First-principles data

Q: What does B3LYP-D4/C-PCM with no outer waters give for C7H5O3⁻ in aqueous solution (singlet, protonated at phenolic O; ligand, in any protonation state: salicylate)?
A: The internuclear distance between the most positively charged H and the O bonded to it is 1.016 Å and the zero-point energy correction is 280.1 kJ mol⁻¹.

Task: estimate the HSE06 (partly with r2SCAN force constants) + T-matrix and Boltzmann transport result for a Zn substitutional on Ge (Zn_{Ge}) in zincblende Ge0.5Si0.5 (ordered model, charge -2, no free-carrier scattering, 1e20 defects/cm³, 300 K, relaxation-time approximation) (remark: the same calculation in r2SCAN missed its lab check on dopants that give free carriers; the real, disordered material conducts heat much less well).
Answer: phonon frequency at 50% cumulative lattice thermal conductivity 1.8 THz and phonon mean-free-path threshold below which 50% of heat conduction occurs 910 nm

Q: What does PBE0-D3(BJ)/SMD//B3LYP-D4 give for the attack of aqueous OH⁻ on the SiGe cluster model SiH(GeH3)(SiH3)-SiH3 with cleavage of the Si–Si bond (3 further explicit waters, etchant at 1 mol/L, associative path) (remark: this method missed its lab check; the change with temperature is unreliable)?
A: The base-10 logarithm of the per-bond Eyring rate in s⁻¹ at 80 °C and an etchant concentration of 1 mol L⁻¹ is 1.5.

Q: What does GGA-PBEsol give for migration of the iridium self-interstitial along the Σ3 (112) symmetric grain boundary ([1-10] tilt axis) in CsCl-type IrAl (remark: not checked against measurements)?
A: The migration activation energy Ea,m parallel to [1-10] is 1.02 eV, the migration activation energy Ea,m parallel to [11-1] is 1.37 eV, the lowest-direction migration energy relative to bulk is 0.41 eV and the migration barrier in the easiest direction minus the bulk's, plus the segregation energy is -2.29 eV.

Task: estimate the HSE06 on r2SCAN geometries result for an O atom (bonded to 1 In, 1 Ga and 2 Zn; 2.41 Å from the defect) at an O vacancy holding two H (charge 0; as two H on metals; the missing O was bonded to 1 In and 2 Ga; nearest metals Ga at 1.6 Å, In at 2.2 Å, Ga at 2.5 Å, Zn at 2.9 Å and Ga at 3.6 Å) in low-density a-InGaZnO4 model with ρ = 5.53 g·cm⁻³ (remark: such values missed their lab check; a learned potential made the glass).
Answer: electric quadrupole coupling constant C_Q of the O-17 nucleus -2.45 MHz

Q: What does ωB97M-V//ωB97X-D3(BJ) give for gaseous ReF⁻ (anion of: rhenium monofluoride)?
A: The spin multiplicity of the ground state is 6.

Q: What does r2SCAN on r2SCAN+rVV10 geometries give for an Al_Hf–V_O pair at the 180° domain wall lying in the (010) plane of the polar o-phase (Pca2₁) of HfO2 (with the tetragonal pattern reversed and the polar layers in register, which is locally Pbca, charge +1, defect at (0, 0, 0) and (-0.25, -0.25, 0.25) of the non-polar parent's cell, 3-fold O site, one defect per 53 Å² of wall, wall moving with oxygen crossing the cation plane) (remark: not checked against measurements)?
A: The DW migration barrier, defect-free, same wall area is 0.856 eV.

Task: estimate the harmonic transition-state theory on r2SCAN+rVV10//rev-vdW-DF2 result for the reaction TiH(N(CH3)2)2Cl* → Ti(N(CH3)2)2Cl* + H* on Al-terminated γ-TiAl(110) (remark: the same calculation in rev-vdW-DF2 missed its lab check on barriers; the slab's lower magnetic state isn't used).
Answer: log10 of the forward rate constant in s⁻¹ at 200 °C 10.4, log10 of the forward rate constant in s⁻¹ at 300 °C 10.9, log10 of the forward rate constant in s⁻¹ at 400 °C 11.2 and log10 of the reverse rate constant in s⁻¹ at 300 °C, per site at unit coverages 9.5

Q: What does r2SCAN ΔSCF on r2SCAN+rVV10 geometries give for a C atom (in C7H9; bonded to 3 H and C) of the adsorbed product of the step Ru(EtCp)2 → Ru(EtCp)* + EtCp* on Ru(0001) with a quarter monolayer of atomic oxygen adsorbed at hcp hollows in a (2×2) arrangement (coverage 0.99 per nm²) (remark: not checked against measurements; the product may have lower forms)?
A: The initial-state part of the C 1s shift (relative to C bonded to 3 H and C in gaseous Ru(EtCp)2, after adding the adsorbate-free surface's work function) is 1.83 eV.

Task: estimate the RPBE//rev-vdW-DF2 result for the reaction 2 TaCl5(g) + 11 Al(CH3)3(g) → Ta2Al(s) + 10 Al(CH3)2Cl(g) + 13 CH3(g) (remark: this method missed its lab check, putting depositions too far uphill).
Answer: reaction energy (electronic) 16.91 eV, Gibbs reaction energy at 200 °C, all gases at 1 bar each 9.06 eV, Gibbs reaction energy at 300 °C, all gases at 1 bar each 7.65 eV and Gibbs reaction energy at 400 °C, all gases at 1 bar each 6.25 eV

Task: estimate the RPBE//rev-vdW-DF2 result for Ta(NH)F2* → Ta(HF)NF* on the N-terminated ε-TaN(10-11) surface.
Answer: intrinsic activation energy of the surface step, from the adsorbed reactant 1.98 eV

Task: estimate the HSE06+D3(BJ) result for a threefold-coordinated O with a dangling bond (bonded to three Hf) near the a-HfO2/monolayer-WS2 interface (1.9 Å into the amorphous HfO2 from interface 1) (remark: one site in one model).
Answer: net spin moment, q = -1 0.00 μ_B, shortest bond length of the O atom, to Hf, charge state -1 2.154 Å and IAO-based partial atomic charge on O at total charge -1 -0.88 e

Task: estimate the LAK result for A15 Mo3Si in No. 223 (r2SCAN structure).
Answer: ballistic conductance per unit area across the (001) plane 0.818 ×10¹⁵ S/m², ballistic conductance per unit area across the (110) plane 0.773 ×10¹⁵ S/m² and ballistic conductance per unit area across the (111) plane 0.772 ×10¹⁵ S/m²

Task: estimate the r²SCAN result for B substituting on the Si site at the (211) twin interface in C11b-type MoSi2 (substituting for Si 3.4 Å from the boundary plane, one solute atom per 0.85 nm²) (remark: not checked against measurements).
Answer: segregation energy from substitutional solution in the MoSi2 bulk (negative when the solute is bound) -0.24 eV

Task: estimate the transition-state theory on optB88-vdW//r2SCAN+rVV10 result for the reaction [C8H17S]* + MoCl5 → Cl* + [C8H17S]MoCl4 at a full inhibitor layer of 1-octanethiol (bound by OctSH + OH* → C8H17S* + H2O; 4.5 per nm²), less one molecule per cell, on amorphous Al2O3 with 7.2×10¹⁴ OH/cm² (1.11 nm² cell, gas at 10 Pa) (remark: not checked against measurements; in the adsorbed product the ligand only bridges to the surface; one patch of a glass that a learned potential made; the slab has a lower form; with estimated vibrations).
Answer: Ea,des of the gaseous product at 400 °C (Arrhenius) 1.51 eV and log10 of the rate coefficient for desorption of the gaseous product in s⁻¹ at 400 °C 10.4

Q: What does PBE0-D3(BJ) give for the gas-phase reaction VF → V + F?
A: The interatomic distance from vanadium to the fluorine atom of the leaving ligand in the reactant is 1.775 Å, the total Wiberg-Mayer bond order to the leaving ligand is 0.76, the compliance-based force constant of the bond that breaks is 377 N/m, the q_Bader(LG), reactant (LG = leaving group) is -0.73 e and the vertical electronic dissociation energy (unrelaxed fragments) is 579 kJ mol⁻¹.

Q: What does HSE06 (partly with r2SCAN force constants) + T-matrix and Boltzmann transport give for a Cu substitutional on C (Cu_{C}) in 4H-SiC (4H polytype, quasi-cubic (k) C site, neutral, 3 unpaired electrons, 1e20 defects/cm³) (remark: the same calculation in r2SCAN missed its lab check; leaves out scattering by the defect's spin or reorientation; from a small supercell, whose images affect the defect strongly)?
A: The mean phonon-defect scattering rate τ⁻¹ at 2 THz from the mass perturbation VM alone is 0.27 ns⁻¹, the mean phonon-defect scattering rate τ⁻¹ at 3 THz from the mass perturbation VM alone is 1.7 ns⁻¹, the mean phonon-defect scattering rate τ⁻¹ at 4 THz from the mass perturbation VM alone is 7.2 ns⁻¹, the mean phonon-defect scattering rate τ⁻¹ at 6 THz from the mass perturbation VM alone is 110 ns⁻¹, the mean phonon-defect scattering rate τ⁻¹ at 8 THz from the mass perturbation VM alone is 120 ns⁻¹ and the mean phonon-defect scattering rate τ⁻¹ at 12 THz from the mass perturbation VM alone is 56 ns⁻¹.

Task: estimate the r²SCAN result for an In atom (bonded to 4 O; 3.60 Å from the defect) at an O vacancy (charge 0; the missing O was bonded to 1 Ga and 2 Zn; nearest metals Ga at 1.6 Å, Zn at 1.7 Å, Zn at 1.7 Å, Zn at 3.0 Å and Zn at 3.2 Å) in In-Ga-Zn oxide (amorphous, 5:1:3 metal atomic ratio) (remark: not checked against measurements; a learned potential made the glass; with the core hole its sign may differ).
Answer: In 1s BE shift (initial state only) vs. mean In BE of the defect-free film 0.35 eV and change in the atom's initial-state In 1s binding energy on introducing the defect 0.04 eV

Q: What does DD-PBE0 on HSE06 geometries give for a N substitutional on O (N_{O}) in α-quartz GeO2 (charge +1, spin 1, about C1 symmetry, nucleus: O with 2 Ge at 1.74 to 1.75 Å, 3.16 Å from the atom with the most spin) (remark: a lower, rearranged state exists)?
A: The a_iso(¹⁷O) is -2.44 MHz, the ¹⁷O dipolar hyperfine coupling T (A∥ = a_iso + 2T) is -0.97 MHz, the ¹⁷O quadrupole coupling constant is -7.35 MHz and the net unpaired spin inside the atomic Voronoi polyhedron is 0.009 electrons.

Q: What does PBEsol on r2SCAN geometries give for a Li substitutional on Ta (Li_{Ta}) in Ta2N in No. 162 (remark: not checked against measurements)?
A: The dissolution energy of Li with elemental bulk Li and Ta as reference states is 1.04 eV.

Q: What does r2SCAN+rVV10 give for the band of the bend of OH bonded to Si (the higher in wavenumber of 2 such; one mode per cell) at the reacting site after the step O-SiH3* + H2O → O-SiH2(OH)* + H2 (earlier: SiH3(NiPr2) binds at O-H and loses NiPr2 as HNiPr2) on SiO2(101) (α-cristobalite, 4.9 single silanols/nm²) (1.6 nm² cell) (remark: not checked against measurements; the product may have lower forms)?
A: The IIR per cell (E ⊥ surface) is 0.6 km/mol.

Q: What does r²SCAN give for an O atom (bonded to 1 In, 1 Ga and 1 Zn; 3.47 Å from the defect) at an O vacancy holding two H (charge +2; as one H on metal and a hydroxyl; the missing O was bonded to 2 In and 1 Zn; nearest metals In at 1.9 Å, Zn at 2.3 Å, In at 2.6 Å, Ga at 2.9 Å and Ga at 3.3 Å) in In-Ga-Zn oxide (amorphous, 3:2:1 metal atomic ratio) (remark: such values missed their lab check; a learned potential made the glass)?
A: The electric quadrupole coupling constant C_Q of the O-17 nucleus is 3.32 MHz and the ηQ is 0.45.

Q: What does scalar-relativistic r2SCAN give for the Ca + Ag system (two neutral atoms in free space) (lowest electronic state found, positive if the Ag end is positive)?
A: The net electric dipole at a pair distance of 2 Å is -1.09 D, the net electric dipole at a pair distance of 2.2 Å is -1.32 D and the net electric dipole at a pair distance of 2.4 Å is -1.62 D.

Q: What does ωB97M-V//ωB97X-D3(BJ) give for the dissociation of gaseous SnOCl2⁺ into SnCl2 and O⁺ (remark: not checked against measurements)?
A: The dissociation energy D_0 is 6.18 eV.

Task: estimate the ωB97M-V//ωB97X-D3(BJ) result for gaseous In(SiH3)2 (name: bis(silyl)indium) (remark: not checked against measurements).
Answer: IE_v 6.87 eV, adiabatic IP 6.01 eV, EA (vertical) 1.29 eV, adiabatic EA 2.00 eV and anion vertical electron detachment energy (VEDE) 2.51 eV

Task: estimate the DD-r2SCAN result for a substitutional N impurity next to interstitial C (N_{C}–C_{i}) in cubic diamond (C) (in its lowest form at each charge).
Answer: ΔV_rel (q = -1, EF = EV) 10.0 Å³, charge-state -1 relaxation volume, Fermi level pinned to the conduction band edge 9.1 Å³, lower bound over defect orientations of the formation energy change per unit tensile biaxial strain in the (001) plane, charge -1, Fermi level at VBM -749 meV/%, maximum dE_f/dε over defect orientations for biaxial tensile strain in the (001) plane, q = -1, EF at the VBM -72 meV/%, rate of change of the formation energy with uniaxial-stress tensile strain along [110], q = -1, Fermi energy at the valence band edge, lowest value over orientations -371 meV/% and max ∂E_form/∂ε for [110] uniaxial stress, tension positive, maximum taken over orientations, charge state q = -1, εF = VBM -12 meV/%

Task: estimate the r2SCAN+rVV10 result for pyridine adsorbed on bare Mo(110) (1.12 nm² cell).
Answer: d(N_ads–Mo_surf), shortest 2.08 Å, d(C_ads–Mo_surf), shortest 2.20 Å, relative lengthening of the molecule's most elongated C-N bond upon adsorption 6 % and net Bader charge of the adsorbed molecule -1.15 e

Q: What does LAK on r2SCAN geometries give for an In atom (bonded to 4 O and 2 H; to 5 O without the defect; 1.83 Å from the defect) at an O vacancy holding two H (charge 0; as two H on metals; the missing O was bonded to 2 In and 1 Ga; nearest metals In at 1.8 Å, Ga at 1.8 Å, In at 2.3 Å, Ga at 3.1 Å and Ga at 3.2 Å) in amorphous In-Ga-Zn oxide (In:Ga:Zn = 1:3:2) (remark: such values missed their lab check, which had only other elements; a learned potential made the glass)?
A: The ¹¹⁵In NQCC (C_Q) is 254 MHz.

Q: What does transition-state theory on r2SCAN+rVV10 give for the reaction O-H* + Hf(NMe2)4 → O-Hf(NMe2)3* + HNMe2 (Hf(NMe2)4 = tetrakis(dimethylamido)hafnium) at a full inhibitor layer of acetylacetone (enol) (bound by Hacac + OH* → C5H7O2* + H2O; 3.3 per nm²), less one molecule per cell, on amorphous HfO2 with 6.7 OH per nm² (1.19 nm² cell, gas at 10 Pa) (remark: not checked against measurements; a surface atom is drawn up, over an unknown barrier; an unconfirmed saddle; one patch of a glass that a learned potential made; with estimated vibrations)?
A: The log10 of the net rate per site in s⁻¹ at 150 °C, ignoring competing reactions is -14.8, the log10 of the net rate per site in s⁻¹ at 250 °C, ignoring competing reactions is -13.2 and the log10 of the net rate per site in s⁻¹ at 350 °C, ignoring competing reactions is -12.1.

Task: estimate the ωB97M-V//PBE0-D3(BJ) result for the gas-phase reaction Ga(NEtMe)3 + H2S → Ga(NEtMe)2(SH) + HNEtMe (remark: not checked against measurements).
Answer: molar enthalpy of reaction, Δ_rH_m, at 298 K -59.6 kJ mol⁻¹, Gibbs free energy change of the reaction at 298 K and 1 bar -70 kJ mol⁻¹, Gibbs free energy change of the reaction at 500 K and 1 bar -78 kJ mol⁻¹ and Gibbs free energy change of the reaction at 700 K and 1 bar -86 kJ mol⁻¹

Q: What does rev-vdW-DF2//r2SCAN+rVV10 give for the reaction toluidine → C7H8N* + H* (by N-H scission, with the H going to the surface's N; toluidine = p-toluidine) on bare TiN(100) slab (1.16 nm² cell) (remark: r2SCAN+rVV10 missed its lab check on barriers)?
A: The energy barrier with respect to the adsorbed state is 0.92 eV and the ETS relative to the separated reactants is -0.38 eV.

Q: What does HSE06 on r2SCAN+rVV10 geometries give for polar orthorhombic (Pca21) HfO2 with Dy on 12.5% of the cation sites and compensating vacancies on 3.12% of the O sites (stress-free, one quasi-random Hf28Dy4O62 cell, uniform polarization reversal with the polar and spacer layers swapping roles) (remark: not checked against measurements)?
A: The polarisation switching barrier is 46.7 meV per formula unit.